Computed values

[rev-vdW-DF2] the reaction Al(CH3)BrCl* → Al(CH3)Br* + Cl* on Al-terminated D023-ZrAl3(110): r(Al···Cl) of the scissile bond in the transition structure = 2.94 Å, imaginary frequency of the transition state (magnitude, rigid slab) = 73 cm^-1, net QTAIM charge on the adsorbate in the transition state = -1.26 e, ZPE difference between transition state and initial state = -0.01 eV